Computed values

Calculations on a (100)-oriented tetragonal ZrO2 surface (3.6 Å film) with DFT-PBE yield an electron affinity of 2.65 eV. Measurements on ZrO2 (phase not stated) find an electron affinity of 2.4 eV. Calculations on a (001)-oriented tetragonal scheelite BiVO4 surface (5.8 Å film) with SCAN yield an electron affinity of 4.70 eV. With LDA+U, we obtain for a (100)-oriented Sr2HfTiO6 surface (space group I4/m, #87) (8.4 Å film) an electron affinity of 2.93 eV. With DFT-PBE, we obtain for the (100) surface of tetragonal SrHfO3 (space group I4/mcm) (8.6 Å film) an electron affinity of 2.29 eV. Calculations on the (11-20) surface of Ga2CO (space group R3m) (8.2 Å film) with DFT-PBEsol yield an electron affinity of 4.94 eV. Calculations on the (11-20) surface of In3PAs2 (space group P3m1) (4.3 Å film) with DFT-PBE yield an electron affinity of 3.38 eV. Calculations on a (010)-oriented Na3Ag2F5 surface (space group Immm, #71) (9.7 Å film) with DFT-PBE yield an electron affinity of 3.58 eV. Calculations on a (010) film of Ga2Se3 (about 12 Å thick, with Te for the outermost Se) with DFT-PBEsol yield an electron affinity of 4.06 eV. With rev-vdW-DF2, we obtain for a nanosheet of ordered GeS0.5Se0.5 (space group Pmc21, #26) (1 layer) an electron affinity of 3.50 eV. With r2SCAN+rVV10, we obtain for the (100) surface of PbSbO2Cl (space group Cmcm) (5.7 Å film) an electron affinity of 4.20 eV. Calculations on a (010)-oriented ordered Sn0.5Si0.5O2 surface (space group P21212, #18) (9.8 Å film) with DFT (LDA) yield an electron affinity of 5.52 eV. Calculations on a (100)-oriented monoclinic InGaO3 surface (space group C2/m, #12) (6.5 Å film) with HSE06@PBE yield an electron affinity of 4.68 eV. Calculations on a (11-20)-oriented CdZn2S2Se surface (space group P3m1, #156) (5.9 Å film) with vdW-DF yield an electron affinity of 3.74 eV. Calculations on a (100)-oriented orthorhombic ZnSiN2 surface (7.9 Å film) with DFT-r2SCAN yield an electron affinity of 3.25 eV. With DFT-PBEsol, we obtain for the neutral Vac_Se defect in a sheet of BiSbSeTe2 (35-atom cell) an electron affinity of 4.15 eV. Calculations on a (11-20)-oriented Al2O3 surface (space group R-3, #148) (9.6 Å film) with HSE06@PBE yield an electron affinity of 3.18 eV. Experimentally, Al2O3 (amorphous) has an electron affinity of 3 eV. With DFT-PBE, we obtain for a (010) thin film of HfO2 (about 8 Å thick, with Ti for the outermost Hf) an electron affinity of 2.56 eV. Calculations on a (100)-oriented GaAlS3 surface (space group C2/m, #12) (15.1 Å film) with HSE06@PBE yield an electron affinity of 4.99 eV. Calculations on a (100)-oriented PbCd2S3 surface (space group Imm2, #44) (6.3 Å film) with DFT-PBEsol yield an electron affinity of 3.62 eV. With DFT-r2SCAN, we obtain for the P_S defect (site 2 of 3) in a sheet of ordered MoS1.5Se0.5 (8.33% P) (remark: doubtful) an electron affinity of 5.46 eV. With DFT-HSE06, we obtain for a nanosheet of ordered Hf0.5Zr0.5Se3 (remark: doubtful) an electron affinity of 4.75 eV. Calculations on a (10-10)-oriented K2TiF6 surface (space group P-3m1, #164) (14.8 Å film) with DFT-r2SCAN yield an electron affinity of 2.41 eV. With revPBE, we obtain for a (11-20)-oriented InGaNAs surface (space group P3m1, #156) (5.6 Å film) an electron affinity of 4.34 eV. Calculations on a (11-20)-oriented CuInSSe surface (space group P3m1, #156) (4.0 Å film) with DFT-PBE yield an electron affinity of 3.97 eV. With DFT-PBEsol, we obtain for a nanosheet of WMoS2Se2 (space group Cm, #8) (2 layers) (remark: doubtful) an electron affinity of 3.61 eV. With RPBE+D3(BJ), we obtain for a (110) thin film of InAs (about 9 Å thick, with P for the outermost As) an electron affinity of 4.17 eV. With DFT (LDA), we obtain for the (010) surface of MgCd4STe4 (space group Cm) (4.6 Å film) an electron affinity of 3.53 eV. With PBE+D3, we obtain for the (0001) surface of Lu2O3 (space group P-3m1) (5.6 Å film) an electron affinity of 2.87 eV. Experimentally, Lu2O3 (Ia-3) has an electron affinity of 2 eV. With SCAN, we obtain for a (11-20)-oriented GaBP2 surface (space group P3m1, #156) (7.0 Å film) an electron affinity of 4.24 eV. With DFT (LDA), we obtain for a (11-20)-oriented ordered Si0.5Ge0.5 surface (space group P3m1, #156) (7.9 Å film, hydrogen-capped) an electron affinity of 3.57 eV. With HSE06@PBE, we obtain for the (010) surface of Ga2AlPAs2 (space group Cm) (7.9 Å film) an electron affinity of 3.81 eV. Calculations on a (11-20)-oriented Pb3SSeTe surface (space group P3m1, #156) (10.9 Å film) with DFT-PBE yield an electron affinity of 3.89 eV.